Simulation summary

| compound | symmetry | theory | result |
|---|---|---|---|
| tetragonal MgCaSr | P4/nmm, tetragonal | r2SCAN | ΔEf 0.01 eV atom⁻¹ |
| trigonal Th2N2S | P-3m1, trigonal | r²SCAN shifted to the HSE06 gap | calculated offset of the absorption onset above the band gap 1.07 eV; direct absorption onset at α = 10 μm⁻¹ 3.92 eV; direct absorption coefficient at 589 nm 0.00 per μm; η_max of an ideal 0.5 μm thick solar cell (direct transitions only) 2.4 % |
| orthorhombic MnSbO4 | Cmmm, orthorhombic | r²SCAN+U | incompressibility 161 GPa |
| monoclinic AgS2 | P2/c, monoclinic | r2SCAN | interband part of Im ε(ω) at a photon energy of 3 eV 3.4; interband part of Im ε(ω) at a photon energy of 5 eV 4.3 |
| RaSi(PO4)2 | C2/m | r2SCAN | me* 0.49 m_e |
| Zr6C2NS3 | C2/m | r2SCAN | electronic density of states at the Fermi level N(EF) 0.50 per eV per atom |
| CuTcO4Br | C2/m | r²SCAN+U | zz component of the Cu electric-field-gradient tensor in its principal axis system 6.29 ×10²¹ V/m²; η of the EFG at Cu 0.40; Cu quadrupolar coupling magnitude 33.5 MHz; highest ν_NQR(Cu) 17.2 MHz; zz component of the Tc electric-field-gradient tensor in its principal axis system 3.28 ×10²¹ V/m²; η of the EFG at Tc 0.62 |
| rhombohedral Li4NCl | R-3m, rhombohedral | HSE06 | calculated Eg 2.84 eV |